Calculated properties

At the r2SCAN+U+rVV10 level, Cs2TiI5 [I4mm] shows a valence-band separation Ev1 − Ev2 within the VBM spin channel of 0.43 eV.
At the r2SCAN+U level, trigonal AmNiLiF6 [#163] shows a valence-band separation Ev1 − Ev2 within the VBM spin channel of 0.00 eV and a depth of the opposite-spin valence-band top below the VBM of 2.38 eV.